Calculated properties

At the HSE06 on r2SCAN geometries level, an O atom (bonded to 2 Ga and 1 Zn; 3.69 Å from the defect) at an O vacancy holding one H (charge -1; as H on metal; the missing O was bonded to 1 In, 1 Ga and 1 Zn; nearest metals Zn at 2.2 Å, Ga at 2.2 Å, In at 2.5 Å, Ga at 2.8 Å and Zn at 3.1 Å) in amorphous In-Ga-Zn oxide (In:Ga:Zn = 1:4:1) (remark: such values missed their lab check; a learned potential made the glass; it may ionize in a larger cell; metals trap two of the electrons, and in HSE06 such forms are almost never as stable as charge +1) shows a quadrupole coupling C_Q of ¹⁷O of 6.39 MHz.

At the r2SCAN on r2SCAN+rVV10 geometries level, the reaction Se-Se + H2 → Se-H + H-Se of one molecule with one Se-Se bond in As2Se3 in the amorphous state (min. found across such bonds) (remark: barely checked against measurements; a learned potential made the glass; probably about 0.2 eV too low, to judge by coupled cluster on molecules) shows a transition-state energy (relative to the free gas and the empty glass) of 1.42 eV.